hydrogenated amorphous silicon carbonitride (SiCN:H) with 39% H (modelled as Si36N22C28H54), reaction Si-CH3 + NH3 → Si-NH2 + CH4 of one molecule with one Si-CH3 bond, at one 1.87 Å bond picked as typical, with the attacked Si bonded to 2 N and 2 C, and the leaving C to 3 H and 1 Si at angles of 107°, 111° and 115° to the bond, with the molecule beside it, before it reacts; r2SCAN+rVV10 (remark: the glass is a bond-switching model; other bonds change too); distance from the attacked Si to the leaving C: 1.88 Å; distance from the attacked Si to the molecule's N: 3.02 Å; distance from the molecule's N to the transferred H: 1.02 Å; distance from the leaving C to the transferred H: 3.55 Å